Calculated properties

cubic molybdenum [Im-3m, no. 229], freestanding (110) thin film (t = 4.91 nm), 22 atomic layers, 300 K, current along [1-1-1] by PBEsol + non-self-consistent spin-orbit coupling on rescaled r²SCAN geometries (remark: not checked against measurements) → ballistic electrical conductance per unit width with a rigid -0.2 eV shift of the Fermi level 75.7 G₀/nm, ballistic electrical conductance per unit width with a rigid -0.1 eV shift of the Fermi level 77.0 G₀/nm, ballistic electrical conductance per unit width with a rigid +0.1 eV shift of the Fermi level 84.2 G₀/nm, ballistic electrical conductance per unit width with a rigid +0.2 eV shift of the Fermi level 92.2 G₀/nm
Zn-substituted BAs (F-43m, B-site dopant fraction 3.12%, dopant concentration 1.1×10²¹ cm⁻³), periodic array of neutral dopants, at the undoped r2SCAN lattice, no spin-orbit coupling by TASK on r²SCAN geometries (remark: not checked against measurements) → height of the valence-band maximum (VBM) above the Fermi energy 0.401 eV, EC − EF 1.814 eV
Ru(0001) (clean surface), O atom (bonded to C, and to Ru of the surface) of intact adsorbed Ru(acac)3, coverage 0.63 per nm² by r²SCAN on r²SCAN+rVV10 geometries (remark: partly dissociated, with a bond stretched by over 18%) → O Bader charge (ground state) -1.10 e, Bader charge on O in the core-hole state, including the charge of the hole -0.72 e, adsorbate's uptake of Bader electrons in response to core ionisation (overstates the charge transfer) 0.78
c-silicon, Pt on a lattice site complexed with a Li interstitial (Pt_Si–Li_i), charge 0, Cs but nearly C3v symmetry by PBEsol at r²SCAN's lattice (remark: the ground state's spin is unsure; may depend on the cell's size and k-points) → average distance between the defect Li atom and 3 neighboring Si atoms 2.452 Å